| formula | system | method | remark | bonded F–Ta distance [Å] | F(adsorbate)-Mo(surface) bond distance [Å] | vertical position with respect to the top non-H surface atom prior to adsorption [Å] |
|---|---|---|---|---|---|---|
| clean Mo(110) | F atom (bonded to Ta, and to 2 Mo of the surface) of intact adsorbed TaF5, θ = 0.89 nm⁻² | r2SCAN+rVV10 | partly dissociated, with a bond stretched by over 18% | 2.26 | 2.24 | 1.8 |